Simulation summary

zinc thioaluminate, 2D sheet
functional: PBEsol
remark: doubtful
work function Φ: 3.27 eV

Cd2BiI, 2D sheet
functional: rSCAN
remark: doubtful
work function Φ: 4.10 eV

MnFeP2Se6, 2D sheet
functional: HSE06
remark: doubtful: this k-mesh is coarse for a metal
work function Φ: 5.02 eV

WReTe4, sheet
functional: LDA
work function Φ: 4.62 eV

iron selenide, 2D sheet, biaxially strained in plane by +1.5%
functional: PBE
remark: doubtful
work function Φ: 4.41 eV

NbZrS2Te2, 2D sheet
functional: r²SCAN+rVV10
work function Φ: 4.90 eV

Ta2PdS6, 2D sheet, biaxially strained in plane by +1%
functional: PBE
work function Φ: 5.67 eV

HfMoSe4, 2D sheet
functional: LDA
work function Φ: 5.87 eV

NbMoTe4, sheet
functional: PBE
work function Φ: 4.81 eV

TaWSe4, sheet
functional: LDA
work function Φ: 5.66 eV

WSe2, sheet, +6% uniaxial strain in its plane, at right angles to a shortest lattice vector, other dimensions held
functional: LDA
work function Φ: 5.14 eV

MoReSe4, sheet, on the lattice of MoReS4
functional: PBEsol
work function Φ: 4.28 eV